{"compound": "TiULaO6", "space_group": "No. 163", "method": "r2SCAN+U", "c-axis hole effective mass [m0]": 48}
{"compound": "C6H7N3O", "space_group": "No. 15", "method": "r2SCAN+rVV10", "c-axis hole effective mass [m0]": 12, "m_h* (∥ b) [m0]": 38}
{"compound": "Ti3MnCaSr3O12", "space_group": "No. 28", "method": "r2SCAN+U", "c-axis hole effective mass [m0]": 1.1, "effective mass of holes in the a direction [m0]": 2.5, "m_h* (∥ b) [m0]": 3.4}
{"compound": "SrGeTeO6", "space_group": "No. 149", "method": "r2SCAN meta-GGA", "effective mass of holes in the a–b plane [m0]": 9.2, "c-axis hole effective mass [m0]": 6.4}
{"compound": "Na2AgNbS4", "space_group": "I-42m", "method": "r2SCAN meta-GGA", "effective mass of holes in the a–b plane [m0]": 0.71, "c-axis hole effective mass [m0]": 2.8}
{"compound": "Er5B2O6F9", "space_group": "No. 15", "method": "r2SCAN meta-GGA", "c-axis hole effective mass [m0]": 2.4, "m_h* (∥ b) [m0]": 24}
{"compound": "CsPbI2Cl", "space_group": "P4/mmm", "method": "r2SCAN+rVV10", "effective mass of holes in the a–b plane [m0]": 0.14, "c-axis hole effective mass [m0]": 0.26}
{"compound": "YKP2O6", "space_group": "No. 15", "method": "r2SCAN meta-GGA", "m*_h (∥ [10−1]) [m0]": 1.9, "hole eff. mass (6° from [101]) [m0]": 6.6, "m_h* (∥ b) [m0]": 12}
{"compound": "Pt2NiCuO6", "space_group": "No. 65", "method": "r2SCAN+U", "c-axis hole effective mass [m0]": 0.81, "m_h* (∥ b) [m0]": 5.6, "effective mass of holes in the a direction [m0]": 9.5}
{"compound": "RuMg2LiH7", "space_group": "No. 194", "method": "r2SCAN meta-GGA", "effective mass of holes in the a–b plane [m0]": 6.4, "c-axis hole effective mass [m0]": 5.1}
{"compound": "LaSr2RbBr8", "space_group": "No. 10", "method": "r2SCAN+rVV10", "valence-band hole effective mass at an angle of 21° to a [m0]": 2.3, "hole effective mass at 21° from the normal to the ab plane [m0]": 20, "m_h* (∥ b) [m0]": 40}
{"compound": "CoPbBr4", "space_group": "No. 63", "method": "r2SCAN+U+rVV10", "c-axis hole effective mass [m0]": 0.89, "m_h* (∥ b) [m0]": 1.0, "effective mass of holes in the a direction [m0]": 2.3}
{"compound": "Cs4SnSiSe6", "space_group": "Cm", "method": "r2SCAN+rVV10", "m_h* (∥ b) [m0]": 3.4, "valence-band hole effective mass at an angle of 3° to a [m0]": 5.0, "hole effective mass at 3° from the normal to the ab plane [m0]": 6.6}
{"compound": "Rb2MgPu2Se6", "space_group": "C2/m", "method": "r2SCAN+rVV10", "valence-band hole effective mass at an angle of 3° to a [m0]": 1.4, "m_h* (∥ b) [m0]": 4.2, "hole effective mass at 3° from the normal to the ab plane [m0]": 18}
{"compound": "HgNa2F6", "space_group": "No. 58", "method": "r2SCAN meta-GGA", "m_h* (∥ b) [m0]": 21, "effective mass of holes in the a direction [m0]": 46}
{"compound": "Na2S·5H2O", "space_group": "No. 63", "method": "r2SCAN+rVV10", "effective mass of holes in the a direction [m0]": 3.1, "c-axis hole effective mass [m0]": 5.3, "m_h* (∥ b) [m0]": 26}
{"compound": "K5UBr8", "space_group": "I-4", "method": "r2SCAN+U", "effective mass of holes in the a–b plane [m0]": 20}
{"compound": "HoLaK2S4", "space_group": "No. 10", "method": "r2SCAN+rVV10", "valence-band hole effective mass at an angle of 4° to a [m0]": 0.71, "m_h* (∥ b) [m0]": 0.94, "hole effective mass at 4° from the normal to the ab plane [m0]": 3.7}
{"compound": "V2MgO4", "space_group": "No. 57", "method": "r2SCAN+U", "c-axis hole effective mass [m0]": 11, "m_h* (∥ b) [m0]": 13, "effective mass of holes in the a direction [m0]": 17}
{"compound": "TcLiNaBr6", "space_group": "No. 163", "method": "r2SCAN+rVV10", "effective mass of holes in the a–b plane [m0]": 10, "c-axis hole effective mass [m0]": 6.0}
{"compound": "AgNiO5As", "space_group": "No. 2", "method": "r2SCAN+U", "hole eff. mass (21° from [111]) [m0]": 3.2, "hole eff. mass (9° from [1−10]) [m0]": 3.5, "hole eff. mass (12° from [10−1]) [m0]": 7.7}
{"compound": "MgCa5Se6", "space_group": "No. 12", "method": "r2SCAN+rVV10", "m*_h (∥ [101]) [m0]": 0.79, "m_h* (∥ b) [m0]": 0.82, "m*_h (∥ [10−1]) [m0]": 0.84}
{"compound": "FrPtS2O8", "space_group": "No. 2", "method": "r2SCAN meta-GGA", "valence-band hole effective mass at an angle of 4° to a [m0]": 2.1, "hole effective mass at 11° from the normal to the ac plane [m0]": 22}
{"compound": "C10H12S4", "space_group": "No. 2", "method": "r2SCAN+rVV10", "hole effective mass at 16° from the a* axis [m0]": 0.75, "hole effective mass at 22° from the normal to the ab plane [m0]": 2.0, "hole effective mass at 13° from the b axis [m0]": 4.8}